Calculated properties

At the HSE06 level, AgAl3 [No. 15] (on the lattice of CuAl3) shows a theoretical bandgap of 0.00 eV. At the r2SCAN level, Rb2BiSbO4 [C2] (-1.5% uniaxial strain along [100]) shows a theoretical bandgap of 2.40 eV. According to LDA, TaNbMoMn [No. 44] has a theoretical bandgap of 0.00 eV. According to B1WC, InGaAt6 [No. 5] has a theoretical bandgap of 1.42 eV.